a (-301) twinning interface in monoclinic HfO2 was studied in PBEsol (remark: from thin grains and few k-points, so it can be tenths of an eV off; the two grains' band edges are offset, which narrows the gap; a lower structure may exist), where its highest occupied level minus bulk valence band maximum equals 0.21 eV and its lowest unoccupied level minus the bulk CBM equals 0.11 eV.
the (201) interface between twin-related β-Ga2O3 domains was studied in PBEsol (remark: from thin grains and few k-points, so it can be tenths of an eV off; may depend on the cell's size), where its highest occupied level minus bulk valence band maximum equals 0.26 eV and its lowest unoccupied level minus the bulk CBM equals 0.01 eV.
the Σ9 (221)[1-10] symmetric tilt grain boundary in diamond-cubic Si was studied in r2SCAN (remark: from thin grains and few k-points, so it can be tenths of an eV off), where its highest occupied level minus bulk valence band maximum equals -0.06 eV and its lowest unoccupied level minus the bulk CBM equals 0.08 eV.
Within r2SCAN, the Σ5 (310)[001] symmetric tilt grain boundary in rock-salt MgO (remark: from thin grains and few k-points, so it can be tenths of an eV off) is found to have a highest occupied level minus bulk valence band maximum of 0.02 eV and a lowest unoccupied level minus the bulk CBM of -1.54 eV.